bare (100)-oriented copper surface, ordered monolayer of the phosphonic acid C2H7O3P (R-PO(OH)2 → RPO3H* + ½ H2, R = ethyl), 5.26 molecules per square nanometre, with 2 in the computational cell | r2SCAN+rVV10 on rev-vdW-DF2 geometries (remark: not checked against measurements; a proton has passed between the heads, so the equation gives their average form) | ΔE_rxn per molecule (vs uncoated surface + gas, negative if favourable) -2.10 eV
bare monoclinic HfO2(-111), ordered monolayer of the phosphonic acid C12H11O3P (R-PO(OH)2 → RPO3H* + H*, R = biphenyl-4-yl, H* on a surface anion), 4.58 molecules per nm², 2 per cell | rev-vdW-DF2 (remark: not checked against measurements; a proton has passed between the heads, so the equation gives their average form) | ΔE_rxn per molecule (vs uncoated surface + gas, negative if favourable) -3.15 eV | grafting energy per unit area from the vapour onto the ungrafted surface (negative = favourable) -14.4 eV/nm²
bare (110)-oriented tungsten surface, ordered monolayer of the thiol C11H24OS (R-SH → RS* + ½ H2, R = 11-hydroxyundecyl), 4.72 molecules per square nanometre, with 1 in the computational cell | optB88-vdW on rev-vdW-DF2 geometries (remark: not checked against measurements) | ΔE_rxn per molecule (vs uncoated surface + gas, negative if favourable) -3.61 eV
bare α-Al2O3(0001) slab, ordered monolayer of the carboxylic acid C13H26O2 (R-COOH → RCOO* + H*, R = dodecyl, H* on a surface anion), 2.56 molecules per square nanometre, with 1 in the computational cell | rev-vdW-DF2 (remark: not checked against measurements) | ΔE_rxn per molecule (vs uncoated surface + gas, negative if favourable) -3.06 eV | grafting energy per unit area from the vapour onto the ungrafted surface (negative = favourable) -7.8 eV/nm²